Calculated properties

compound  space group  system  theory  remark  result
ScTi2N3  #164  on the lattice of ScHf2N3  r²SCAN+SOC  -  density of states within about 0.2 eV of the Fermi energy 0.374 states/eV per atom
D022 VAl3  -  -0.5% biaxial strain in the (110) plane  HSE06  -  density of states within about 0.2 eV of the Fermi energy 0.141 states/eV per atom; strain energy 0.784 meV/atom; half-trace of the in-plane stress tensor (compression negative) -1.764 GPa
Cu2GeTe3  #44  -2.25% uniaxial strain along [001]  HSE06  -  density of states within about 0.2 eV of the Fermi energy 0.069 states/eV per atom
Sc4HfAg  #123  -  r2SCAN  -  density of states within about 0.2 eV of the Fermi energy 1.433 states/eV per atom; directionally averaged bare plasma frequency 2.850 eV; intraband plasma frequency ω_p (E ∥ ab) 3.184 eV; c-axis Drude plasma frequency 2.023 eV; bulk resistivity × MFP, directional mean 15.38 10⁻¹⁶ Ω m²; basal-plane resistivity scaling figure of merit (ρ_0λ) 13.18 10⁻¹⁶ Ω m²
Co2RuSi2  #139  +1% biaxial strain in the (001) plane  optB88-vdW  -  density of states within about 0.2 eV of the Fermi energy 1.309 states/eV per atom
LaPt2Ga  #166  -  PBEsol  -  density of states within about 0.2 eV of the Fermi energy 0.498 states/eV per atom; mean magnitude of the group velocity on the Fermi surface 5.772 10⁵ m/s; VRH shear modulus G 36.53 GPa; Hill-averaged Young's modulus 98.89 GPa; elastic tensor component C11 188.2 GPa; elastic tensor component C12 95.14 GPa
Pd  #225  +3.6% uniaxial strain along [110], other dimensions held  vdW-DF3-opt1  -  density of states within about 0.2 eV of the Fermi energy 2.298 states/eV per atom; mean magnitude of the group velocity on the Fermi surface 2.810 10⁵ m/s
LaGe5  Immm  +2.25% biaxial strain in the (100) plane  r²SCAN+SOC  -  density of states within about 0.2 eV of the Fermi energy 0.411 states/eV per atom; strain energy 9.754 meV/atom; half-trace of the in-plane stress tensor (compression negative) 3.127 GPa
Mg3Ir2Cu  #65  -  r²SCAN+rVV10  -  density of states within about 0.2 eV of the Fermi energy 0.222 states/eV per atom
Y2CrN  R-3m  +1.5% biaxial strain in the (0001) plane  LDA  -  density of states within about 0.2 eV of the Fermi energy 1.051 states/eV per atom; mean magnitude of the group velocity on the Fermi surface 2.075 10⁵ m/s; spin polarization near the Fermi level -15.60 %; largest single-site spin moment (m_max) 3.602 Bohr magnetons
Zr3Ga  Pm-3n  -  MS2  -  density of states within about 0.2 eV of the Fermi energy 1.082 states/eV per atom
HfIrCuIn  #216  -  AM05  -  density of states within about 0.2 eV of the Fermi energy 0.593 states/eV per atom; mean magnitude of the group velocity on the Fermi surface 4.415 10⁵ m/s
ZrIr2Ga  #139  on the lattice of TiIr2Ga  r2SCAN  -  density of states within about 0.2 eV of the Fermi energy 0.206 states/eV per atom; mean magnitude of the group velocity on the Fermi surface 9.145 10⁵ m/s
MgCrCl6  #148  -  r2SCAN  -  density of states within about 0.2 eV of the Fermi energy 0.515 states/eV per atom; spin polarization near the Fermi level 98.83 %; largest single-site spin moment (m_max) 2.470 Bohr magnetons
Sr2AuO4  I4/mmm  on the lattice of Sr2CuO4  PBEsol  -  density of states within about 0.2 eV of the Fermi energy 0.087 states/eV per atom
RuCu5  #65  -  r2SCAN  -  density of states within about 0.2 eV of the Fermi energy 0.779 states/eV per atom
CsNa2Bi  #59  -1% uniaxial strain along [010]  PBEsol  -  density of states within about 0.2 eV of the Fermi energy 0.144 states/eV per atom; strain energy 0.096 meV/atom; σ_uniaxial (tensile > 0) -0.076 GPa
Ti2HfBi  #123  -  WC  -  density of states within about 0.2 eV of the Fermi energy 1.194 states/eV per atom; mean magnitude of the group velocity on the Fermi surface 2.243 10⁵ m/s
Zr4AgSnC2  #187  -  r²SCAN+D3(BJ)+SOC  -  density of states within about 0.2 eV of the Fermi energy 0.570 states/eV per atom
In4GaP4Bi  Imm2  -  mBEEF  -  density of states within about 0.2 eV of the Fermi energy 0.061 states/eV per atom
PtAl7  #225  -  vdW-DF3-opt1  doubtful  density of states within about 0.2 eV of the Fermi energy 0.419 states/eV per atom
NbRuNiAl  I-4m2  at 6 GPa  PBEsol  -  density of states within about 0.2 eV of the Fermi energy 0.635 states/eV per atom; mean magnitude of the group velocity on the Fermi surface 2.365 10⁵ m/s
Mg2CuZnO4  #25  -  optB88-vdW  -  density of states within about 0.2 eV of the Fermi energy 0.102 states/eV per atom
TiNbGe  I4/mmm  on the lattice of TiVGe  OFR2  -  density of states within about 0.2 eV of the Fermi energy 0.457 states/eV per atom
MgRuGa  #47  +0.8% biaxial strain in the (100) plane  HSE06  -  density of states within about 0.2 eV of the Fermi energy 0.349 states/eV per atom; mean magnitude of the group velocity on the Fermi surface 7.050 10⁵ m/s; strain energy 1.311 meV/atom; half-trace of the in-plane stress tensor (compression negative) 1.368 GPa
Ir2ZnAl  #123  -  HSE06  -  density of states within about 0.2 eV of the Fermi energy 0.184 states/eV per atom; mean magnitude of the group velocity on the Fermi surface 11.37 10⁵ m/s; VRH shear modulus G 127.7 GPa; Hill-averaged Young's modulus 325.3 GPa; elastic tensor component C11 400.5 GPa; elastic tensor component C12 161.5 GPa
NbTi2C2N  #156  on the lattice of HfTi2C2N  SCAN  -  density of states within about 0.2 eV of the Fermi energy 0.325 states/eV per atom
TiCuAl3  #107  -  r2SCAN  doubtful: the average over energy may be far from the value at the Fermi level itself, and can even change the other way  density of states within about 0.2 eV of the Fermi energy 0.321 states/eV per atom
Zr2MoAu  #225  on the lattice of Ti2MoAu  PBEsol  -  density of states within about 0.2 eV of the Fermi energy 0.662 states/eV per atom; mean magnitude of the group velocity on the Fermi surface 4.692 10⁵ m/s; directionally averaged bare plasma frequency 5.788 eV; bulk resistivity × MFP, directional mean 8.188 10⁻¹⁶ Ω m²
Co4NiAu  #123  -  r²SCAN-L  -  density of states within about 0.2 eV of the Fermi energy 0.976 states/eV per atom; spin polarization near the Fermi level -69.90 %; largest single-site spin moment (m_max) 1.761 Bohr magnetons
CuNiH3  #221  -  PBEsol  -  density of states within about 0.2 eV of the Fermi energy 0.148 states/eV per atom
CoCuAl2  #123  on the lattice of TiCuAl2  PBEsol+SOC  -  density of states within about 0.2 eV of the Fermi energy 0.668 states/eV per atom; largest single-site spin moment (m_max) 0.383 Bohr magnetons; largest magnitude of the atomic orbital moment μ_L 0.039 Bohr magnetons